Computed values

r²SCAN + harmonic transition-state theory run on regular network O atom close to the interface of amorphous Al2O3 on amorphous InGaZnO4, 3.9 Å into the amorphous InGaZnO4 from interface 2, total charge +1, reaction: O-H → H on another O, sought towards the channel's middle (remark: one path at one site in one model; may include a change elsewhere in the stack; the products have a lower arrangement; only H's modes are counted, with one too many at the saddle; no tunnelling; not checked against measurements) finished: ratio of reverse rate constants for H and D, kr(H)/kr(D), at 125 °C = 2.1, ratio of reverse rate constants for H and D, kr(H)/kr(D), at 400 °C = 1.5
r²SCAN + harmonic transition-state theory run on an As dangling bond (backed by one Al, one Ga and one In) near the interface of Al2O3 on As-terminated In0.5Ga0.5As(001), 1.1 Å into the In0.5Ga0.5As from interface 1, the upper As-terminated (001) face of In0.5Ga0.5As against Al2O3, total charge 0, reaction: among the atoms of As• + HF, a step that breaks F-H and forms As-H (remark: one path at one site in one model; a more direct path may be much lower; only H's modes are counted, with one too many at the saddle; no tunnelling; not checked against measurements) finished: ratio of reverse rate constants for H and D, kr(H)/kr(D), at 125 °C = 1.6, ratio of reverse rate constants for H and D, kr(H)/kr(D), at 400 °C = 1.3
r²SCAN+rVV10 + harmonic transition-state theory run on O vacancy near the interface of a-HfO2 on ML MoS2, 3.1 Å into the amorphous HfO2 from interface 1, total charge +1, reaction: H in the O vacancy → the vacancy + H on a nearby anion (remark: one path at one site in one model; the products have a lower arrangement; only H's modes are counted; no tunnelling; not checked against measurements) finished: ratio of reverse rate constants for H and D, kr(H)/kr(D), at 125 °C = 4.0, ratio of reverse rate constants for H and D, kr(H)/kr(D), at 400 °C = 2.5
r²SCAN + harmonic transition-state theory run on regular network O atom close to the interface of amorphous HfO2 on amorphous In2O3, 3.7 Å into the amorphous In2O3 from interface 1, total charge +1, reaction: O-H → H on another O, sought towards the channel's middle (remark: one path at one site in one model; only H's modes are counted; no tunnelling; not checked against measurements) finished: ratio of reverse rate constants for H and D, kr(H)/kr(D), at 125 °C = 3.5, ratio of reverse rate constants for H and D, kr(H)/kr(D), at 400 °C = 2.3
r²SCAN + harmonic transition-state theory run on a Si dangling bond (backed by three O) near the interface of SiO2 on the polar faces of 4H-SiC, 4.6 Å into the amorphous SiO2 from interface 1, the Si face, (0001), of 4H-SiC against SiO2, total charge 0, reaction: Si-H + NH3 → Si-NH2 + H2 (remark: one path at one site in one model; an end point may not be fully relaxed; only H's modes are counted; no tunnelling; not checked against measurements) finished: ratio of reverse rate constants for H and D, kr(H)/kr(D), at 125 °C = 1.6, ratio of reverse rate constants for H and D, kr(H)/kr(D), at 400 °C = 1.8
r²SCAN + harmonic transition-state theory run on Ge dangling bond with two Ge and one Si back-bond near the SiO2/Si0.25Ge0.75(001) interface, the Si0.25Ge0.75 relaxed, 0.5 Å into the Si0.25Ge0.75 from interface 2, total charge 0, reaction: Ge-H → bare Ge + H in a nearby bond (remark: one path at one site in one model; the products have a lower arrangement; only H's modes are counted; no tunnelling; the same calculation in HSE06 missed its lab check) finished: ratio of reverse rate constants for H and D, kr(H)/kr(D), at 125 °C = 1.9, ratio of reverse rate constants for H and D, kr(H)/kr(D), at 400 °C = 1.6
r²SCAN + harmonic transition-state theory run on V_O near the a-Al2O3/a-InGa3Zn2O8 interface, 1.1 Å into the amorphous InGa3Zn2O8 from interface 1, total charge +2, reaction: H in the O vacancy + H on a nearby anion → the vacancy + H2 (remark: one path at one site in one model; only H's modes are counted; no tunnelling; not checked against measurements) finished: ratio of reverse rate constants for H and D, kr(H)/kr(D), at 125 °C = 1.5, ratio of reverse rate constants for H and D, kr(H)/kr(D), at 400 °C = 1.6
r²SCAN + harmonic transition-state theory run on V_O near the a-HfO2/a-InGaZnO4 interface, 0.5 Å into the amorphous InGaZnO4 from interface 2, total charge 0, reaction: the O vacancy + H2 → 2 H on its cations (remark: one path at one site in one model; the H2 is bound to the site; only H's modes are counted, with one too many at the saddle; no tunnelling; not checked against measurements) finished: ratio of reverse rate constants for H and D, kr(H)/kr(D), at 125 °C = 1.1, ratio of reverse rate constants for H and D, kr(H)/kr(D), at 400 °C = 1.1
r²SCAN + harmonic transition-state theory run on regular Si-N bond near the interface of nitrided SiO2 on Si(001), 1.5 Å into the amorphous SiO2 from interface 1, total charge 0, reaction: Si-N + H2 → Si-H + H-N (remark: one path at one site in one model; may include a change elsewhere in the stack; only H's modes are counted; no tunnelling; not checked against measurements) finished: ratio of reverse rate constants for H and D, kr(H)/kr(D), at 125 °C = 4.4, ratio of reverse rate constants for H and D, kr(H)/kr(D), at 400 °C = 2.5
r²SCAN + harmonic transition-state theory run on an N vacancy near the interface of Al2O3 on GaN(0001), 6.2 Å into the GaN from interface 2, the N face, (000-1), of GaN against Al2O3, total charge +1, reaction: the N vacancy + H2 → 2 H on its cations (remark: one path at one site in one model; only H's modes are counted; no tunnelling; not checked against measurements) finished: ratio of reverse rate constants for H and D, kr(H)/kr(D), at 125 °C = 1.4, ratio of reverse rate constants for H and D, kr(H)/kr(D), at 400 °C = 1.4
r²SCAN + harmonic transition-state theory run on a regular O atom near the interface of amorphous SiO2 on amorphous InGaZnO4 (model 2), 5.7 Å into the amorphous SiO2 from interface 2, total charge +1, reaction: O-H → H on another O, sought towards the channel's middle (remark: one path at one site in one model; only H's modes are counted, with one too many at the saddle; no tunnelling; not checked against measurements) finished: ratio of reverse rate constants for H and D, kr(H)/kr(D), at 125 °C = 1.9, ratio of reverse rate constants for H and D, kr(H)/kr(D), at 400 °C = 1.4
r²SCAN + harmonic transition-state theory run on unsaturated Si bond on an Si atom bonded to one Ge, one O and one Si near the interface of HfO2/SiO2 on Si0.75Ge0.25(001) with the in-plane lattice constant of Si, 0.6 Å into the Si0.75Ge0.25 from interface 1, the upper (001) face of Si0.75Ge0.25 against SiO2, total charge 0, reaction: Si• + NH3 → Si-NH2 + H (remark: one path at one site in one model; the bonds that change differ from those named; the released atom ends up bonded, not free; the products have a lower arrangement; only H's modes are counted; no tunnelling; not checked against measurements) finished: ratio of reverse rate constants for H and D, kr(H)/kr(D), at 125 °C = 2.2, ratio of reverse rate constants for H and D, kr(H)/kr(D), at 400 °C = 1.7
r²SCAN + harmonic transition-state theory run on N3≡Ga• dangling bond near the Si3N4/GaN polar-face interfaces, 0.6 Å into the GaN from interface 1, the Ga face, (0001), of GaN against Si3N4, total charge 0, reaction: Ga• + H2 → Ga-H + H (remark: one path at one site in one model; a route with other bond changes is lower; the released atom ends up bonded, not free; an end point may not be fully relaxed; only H's modes are counted; no tunnelling; not checked against measurements) finished: ratio of reverse rate constants for H and D, kr(H)/kr(D), at 125 °C = 2.7, ratio of reverse rate constants for H and D, kr(H)/kr(D), at 400 °C = 1.9
r²SCAN + harmonic transition-state theory run on Si dangling bond with three Si back-bonds in the near-interface region of Si(001) covered by Si2N2O, 1.0 Å into the Si from interface 2, total charge +1, reaction: Si-H + H in a bond of the channel → bare Si + H2 (remark: one path at one site in one model; the H2 is bound to the site; only H's modes are counted; no tunnelling; the same calculation in HSE06 missed its lab check) finished: ratio of reverse rate constants for H and D, kr(H)/kr(D), at 125 °C = 2.4, ratio of reverse rate constants for H and D, kr(H)/kr(D), at 400 °C = 2.0
r²SCAN + harmonic transition-state theory run on regular Zn-O bond near the a-Al2O3/a-In3GaZn2O8 interface, 0.6 Å into the amorphous In3GaZn2O8 from interface 2, total charge 0, reaction: Zn-O + H2 → Zn-H + H-O (remark: one path at one site in one model; may include a change elsewhere in the stack; only H's modes are counted; no tunnelling; not checked against measurements) finished: ratio of reverse rate constants for H and D, kr(H)/kr(D), at 125 °C = 1.6, ratio of reverse rate constants for H and D, kr(H)/kr(D), at 400 °C = 1.4
r²SCAN + harmonic transition-state theory run on V_O near the a-HfO2/a-In3GaZn2O8 interface, 2.9 Å into the amorphous In3GaZn2O8 from interface 1, total charge +1, reaction: H in the O vacancy → the vacancy + H on a nearby anion (remark: one path at one site in one model; the products have a lower arrangement; only H's modes are counted; no tunnelling; not checked against measurements) finished: ratio of reverse rate constants for H and D, kr(H)/kr(D), at 125 °C = 4.7, ratio of reverse rate constants for H and D, kr(H)/kr(D), at 400 °C = 2.6